Computed values

Within DFT (PBE), anatase (TiO2) (remark: doubtful: it includes the strain energy of another functional's geometry) is found to have a total energy with respect to the Pbca structure of -15.32 meV atom⁻¹.

Within DFT-LDA, Co3Pd2 (I4/mmm) (spins ferromagnetic) (remark: doubtful: it includes the strain energy of another functional's geometry) is found to have a heat of formation of 0.08 eV/atom.

Within hybrid DFT (HSE06), NiY2O4 (No. 139) is found to have a maximum spin magnetic moment on a single atom of 1.705 μ_B.

Within DFT (r2SCAN), GeSi9C2 (No. 8) (+3% biaxial strain in the (010) plane, other dimensions held) is found to have a density of states N(E) averaged over approximately E_F ± 0.4 eV of 0.091 states/eV per atom, a strain-induced change in total energy of 25.73 meV atom⁻¹ and a mean in-plane stress σ_∥ (positive = tensile) of 7.841 GPa.

Within DFT (PBEsol), Zn3CdSnSiO8 (No. 160) (remark: without LO-TO splitting) is found to have a highest-frequency Γ mode without LO–TO splitting of 747 1/cm.

Sn3Ge3Si2 (No. 156) was studied in PET-OMAD-S (machine-learned potential), where its Hill-averaged shear modulus G_H equals 27.34 GPa, its VRH-averaged elastic modulus E equals 70.58 GPa, its elastic stiffness coefficient c11 equals 95.03 GPa, its elastic stiffness coefficient c12 equals 39.80 GPa, its elastic stiffness coefficient c13 equals 31.57 GPa and its elastic stiffness coefficient c33 equals 110.5 GPa.

Within r2SCAN+rVV10, InGaSe2 (No. 160) (remark: doubtful: it includes the strain energy of another functional's geometry) is found to have a heat of formation of -0.63 eV/atom.

Within PBE0, WS3 (No. 130) is found to have a theoretical direct band gap of 2.359 eV.

Within DFT-LDA, TaReS2Te2 (No. 156) (-0.75% biaxial strain in the (0001) plane) is found to have a theoretical band gap E_g of 0.00 eV.

Cs2CdS2O6 (No. 166) (at 6 GPa) was studied in HSE06@PBE, where its theoretical band gap E_g equals 5.27 eV.

Within DFT (PBEsol), Hf5SiN8 (F-43m) (remark: doubtful) is found to have an ε_s of 71.7.

Within RPBE, SiGeO4 (No. 4) (+1.5% biaxial strain in the (001) plane) (remark: doubtful) is found to have a directional harmonic mean hole mass ⟨1/m_h*⟩⁻¹ of 3.175 m_e.

Within DFT (PBEsol), Ga2AlSb3 (No. 44) is found to have a Hill-averaged shear modulus G_H of 30.83 GPa and a VRH-averaged elastic modulus E of 77.42 GPa.

Within DFT (PBE), Nb2MoN3 (No. 187) is found to have a density of states N(E) averaged over approximately E_F ± 0.2 eV of 0.379 states/eV per atom.

YSc3In3N7 (No. 107) was studied in PET-OMat-S (machine-learned potential), where its mean atomic volume equals 12.7 Å3/atom.

LiSbSe2 (Cm) (on the lattice of LiAsSe2) was studied in DFT (PBEsol), where its mean NN distance equals 2.604 angstrom and its mean distance d_avg of the 3 nearest atoms from the Sb site equals 2.654 angstrom.

Within PET-OMat-S+D3(BJ) (machine-learned potential), As2Se3 (No. 12) (remark: without LO-TO splitting) is found to have a highest-frequency Γ mode without LO–TO splitting of 246 1/cm.

Within DFT (PBEsol), a sheet of MoW3S2Se6 (+2% biaxial strain in its plane) is found to have a theoretical direct band gap of 1.441 eV.

Within DFT-LDA, GaB2N2P (Amm2) (on the lattice of AlB2N2P) is found to have an electron band mass of 0.33 m_e.

Within DFT-LDA, InAuSb2 (No. 156) is found to have a mean atomic volume of 30.0 Å3/atom.

tetragonal LiH2N (+0.75% shear strain between [001] and [110]) was studied in DFT (PBEsol), where its electron band mass equals 0.55 m_e.

Si3Ge7 (No. 160) was studied in DFT (PBEsol), where its mass density equals 4.507 g/cc, its mean NN distance equals 2.407 angstrom, its lattice constant a equals 3.954 angstrom, its unit cell dimension c equals 48.40 angstrom and its mean distance d_avg of the 4 nearest atoms from the Si site equals 2.409 angstrom.

ScGaAl2N4 (P-42m) (+1.5% shear strain between [001] and [100]) was studied in DFT-LDA, where its electron band mass equals 0.90 m_e.

Ba2GdRuO6 (No. 12) was studied in PBE+U, where its mean atomic volume equals 15.2 Å3/atom.